First-principles data

formula & space group & method & magnitude of C$_{Q}$(Ge) [MHz] & max. NQR freq. (Ge) [MHz] \\
\hline
LaAu2Ge2 & I4/mmm & DFT (r2SCAN) & 21.1 & 3.52 \\